Within HSE06 hybrid DFT, Sb2Ga2O4SeS [I4mm] (remark: doubtful: the cell and its end members may not have kept one structure) is found to have a mixing enthalpy with respect to P4mm SbGaO2S and P4mm SbGaO2Se of 4.907 meV per atom.